{"compound": "Janus SnSSe", "space_group": "P3m1", "system": "ε_biax = +1% in the (0001) plane", "method": "LDA", "lowest optical phonon at the zone centre (negative if imaginary) [cm⁻¹]": 152.0}